First-principles data

## GaSb (F-43m) at a substitutional C doping level of 5.5×10²⁰ cm⁻³ (Ga-site dopant fraction x = 3.12%), periodic doping, neutral charge state, lattice vectors held at pristine r2SCAN+rVV10 values, SOC off
r2SCAN meta-GGA results
remark: not checked against measurements; its carriers are neither clearly free nor bound; the conduction band edge is ill-defined
shift on doping of the lowest level into which the conduction band edge splits: -0.803 eV
spectral weight of the lowest level into which the conduction band edge splits: 32 %
shift on doping of the second-lowest level into which the conduction band edge splits: 0.109 eV
spectral weight of the second-lowest level into which the conduction band edge splits: 55 %

## 4H-SiC (P63mc) with S on 1.56% of the Si sites (7.6×10²⁰ cm⁻³), periodic array of neutral dopants, site beside 4 C (hexagonal), at the undoped r2SCAN lattice, site symmetry m, no spin-orbit coupling
HSE06 on r2SCAN geometries results
remark: not checked against measurements; another form is close in energy, and other methods may prefer it
shift on doping of the lowest level into which the conduction band edge splits: -0.084 eV
spectral weight of the lowest level into which the conduction band edge splits: 23 %
shift on doping of the second-lowest level into which the conduction band edge splits: -0.029 eV
spectral weight of the second-lowest level into which the conduction band edge splits: 30 %
shift on doping of the third-lowest level into which the conduction band edge splits: 0.048 eV
spectral weight of the third-lowest level into which the conduction band edge splits: 26 %

## Zn2SnO4 (P4122) with Sb on 12.5% of the Zn sites (3.1×10²¹ cm⁻³), periodic array of neutral dopants, site beside 4 O, at the undoped r2SCAN lattice, site symmetry 2, no spin-orbit coupling
LAK on r2SCAN geometries results
remark: not checked against measurements; its carriers are neither clearly free nor bound; the conduction band edge is ill-defined
shift on doping of the lowest level into which the conduction band edge splits: -2.060 eV
spectral weight of the lowest level into which the conduction band edge splits: 39 %
shift on doping of the second-lowest level into which the conduction band edge splits: 0.741 eV
spectral weight of the second-lowest level into which the conduction band edge splits: 52 %

## cubic SrTiO3 (Pm-3m) with Ge at 6.25% of the Ti positions and a dopant density of 1.0 × 10²¹ /cm³, periodic charge-neutral doping, pristine r2SCAN lattice constants, SOC not included
r2SCAN meta-GGA results
remark: not checked against measurements
shift on doping of the lowest level into which the conduction band edge splits: 0.044 eV
spectral weight of the lowest level into which the conduction band edge splits: 82 %
shift on doping of the second-lowest level into which the conduction band edge splits: 0.265 eV
spectral weight of the second-lowest level into which the conduction band edge splits: 12 %

## 2H-WS2:Os (P63/mmc, [Os] = 7.7×10²⁰ cm⁻³, 4.17% of W sites), 3D bulk layered phase, charge-neutral ordered dopants, undoped r2SCAN+rVV10 cell, mm2 dopant site, no spin-orbit
TASK on r2SCAN+rVV10 geometries results
remark: not checked against measurements
shift on doping of the lowest level into which the conduction band edge splits: -0.320 eV
spectral weight of the lowest level into which the conduction band edge splits: 11 %
shift on doping of the second-lowest level into which the conduction band edge splits: -0.225 eV
spectral weight of the second-lowest level into which the conduction band edge splits: 8 %
shift on doping of the third-lowest level into which the conduction band edge splits: -0.037 eV
spectral weight of the third-lowest level into which the conduction band edge splits: 40 %

## γ-InSe in space group R3m with Sn on 6.25% of its In sites, N(Sn) = 1.1×10²¹ cm⁻³, no SOC, bulk layered, periodic neutral dopants at the undoped r2SCAN+rVV10 lattice constants, 3m site beside 3 Se and 1 In, upper half of the layer in z
HSE06 on r2SCAN+rVV10 geometries results
remark: not checked against measurements; another form is close in energy, and other methods may prefer it; its carriers are neither clearly free nor bound; the conduction band edge is ill-defined
shift on doping of the lowest level into which the conduction band edge splits (minority spin): -0.385 eV
spectral weight of the lowest level into which the conduction band edge splits (minority spin): 57 %
shift on doping of the second-lowest level into which the conduction band edge splits (minority spin): 0.228 eV
spectral weight of the second-lowest level into which the conduction band edge splits (minority spin): 41 %

## Si3Ge (space group P-4m2) in which Bi replaces 3.12% of the Ge atoms (3.8×10²⁰ cm⁻³), ordered alloy, periodic dopants in charge state q = 0, undoped lattice parameters from r2SCAN, w/o SOC
TASK on r2SCAN geometries results
remark: not checked against measurements
shift on doping of the lowest level into which the conduction band edge splits: -0.164 eV
spectral weight of the lowest level into which the conduction band edge splits: 88 %
shift on doping of the second-lowest level into which the conduction band edge splits: 0.307 eV
spectral weight of the second-lowest level into which the conduction band edge splits: 8 %

## GaSb (F-43m) with S on 6.25% of the Sb sites (1.1×10²¹ cm⁻³), periodic array of neutral dopants, at the undoped r2SCAN+rVV10 lattice, no spin-orbit coupling
TASK on r2SCAN geometries results
remark: not checked against measurements
shift on doping of the lowest level into which the conduction band edge splits: -0.474 eV
spectral weight of the lowest level into which the conduction band edge splits: 82 %
shift on doping of the second-lowest level into which the conduction band edge splits: 1.041 eV
spectral weight of the second-lowest level into which the conduction band edge splits: 13 %